{"compound": "monoclinic PbZrO4", "space_group": "P2/c, #13", "method": "r²SCAN+rVV10", "cell volume per atom [Å3/atom]": 13.0}
{"compound": "tetragonal ZrSnO3(110)", "space_group": "I4/m, #87", "method": "DFT (r2SCAN)", "surface energy γ [J/m²]": 0.19}
{"compound": "tetragonal Zn32O15Se16S", "space_group": "I-4, #82", "method": "r²SCANh", "ΔEf [eV atom⁻¹]": -1.16}
{"compound": "NdCr2B6", "space_group": "Immm", "method": "DFT (r2SCAN)", "density ρ [g/cm^3]": 6.07, "energy relative to competing phases [meV per atom]": 21, "N(EF) [per eV per atom]": 0.33}
{"compound": "La3SnSi", "space_group": "I4/mcm", "method": "r²SCAN+rVV10", "density ρ [g/cm^3]": 6.21, "energy relative to competing phases [meV per atom]": 51, "cohesion energy [eV atom⁻¹]": 4.96, "N(EF) [per eV per atom]": 0.64}
{"compound": "cubic Zr4Co2N(110)", "space_group": "Fd-3m, #227", "system": "slab: large", "method": "RPBE", "adsorption energy of atomic oxygen at the GGA-RPBE level [eV]": -2.52}
{"compound": "orthorhombic Ca2VO4Cl", "space_group": "Pbcm, #57", "method": "DFT (r2SCAN)", "high-frequency dielectric constant ε∞ (r2SCAN)": 3.34}
{"compound": "Zn2FeInTi2(PO4)6", "space_group": "R3", "method": "r²SCAN+U", "remark": "the magnetic order is undecided", "magnetic moment per atom [μ_B/atom]": 0.14}
{"compound": "monoclinic Zr2CuSi2(001)", "space_group": "C2/m, #12", "method": "DFT (r2SCAN)", "work function [eV]": 4.70}
{"compound": "rhombohedral Fe8Ir", "space_group": "R-3, #148", "method": "DFT (r2SCAN)", "density ρ [g/cm^3]": 9.72, "energy relative to competing phases [meV per atom]": 1, "cohesion energy [eV atom⁻¹]": 5.02, "N(EF) [per eV per atom]": 0.64}
{"compound": "orthorhombic RbZnAuS2(010)", "space_group": "Cmme, #67", "method": "the study of adsorption in HSE06 (starting from r²SCAN+rVV10's structures)", "CO adsorption energy (HSE06) [eV]": -0.08}
{"compound": "hexagonal LaPtSn", "space_group": "P-62m, #189", "method": "r²SCAN+rVV10", "ΔEf [eV atom⁻¹]": -1.17}